Computed values

Formula	Symmetry	Method	Result
orthorhombic Ga8Au2Pd3	Cmmm	r²SCAN	partial DOS of Pd 4d states at EF per eV and Pd atom 0.21; partial DOS of Au 5d states at EF per eV and Au atom 0.071; partial DOS of Ga 4s states at EF per eV and Ga atom 0.068; partial DOS of Ga 4p states at EF per eV and Ga atom 0.27
monoclinic Ag5Cu2Pd5	C2/m	r²SCAN	partial DOS of Pd 4d states at EF per eV and Pd atom 0.34; partial DOS of Cu 3d states at EF per eV and Cu atom 0.13; partial DOS of Ag 4d states at EF per eV and Ag atom 0.052
monoclinic CuIr2La2	C2/c	r²SCAN	partial DOS of La 5d states at EF per eV and La atom 0.62; partial DOS of La 4f states at EF per eV and La atom 0.057; partial DOS of Ir 5d states at EF per eV and Ir atom 0.35; partial DOS of Cu 3d states at EF per eV and Cu atom 0.14
hexagonal Ga2Ag3Ba	P6/mmm	r²SCAN	partial DOS of Ba 5d states at EF per eV and Ba atom 1.36; partial DOS of Ag 4d states at EF per eV and Ag atom 0.067; partial DOS of Ga 4s states at EF per eV and Ga atom 0.10; partial DOS of Ga 4p states at EF per eV and Ga atom 0.58